We ran DFT (r2SCAN) on the (011) surface of MgCrO4 (space group Cmcm) (no spin) and found that its surface formation energy is 0.6 J/m2.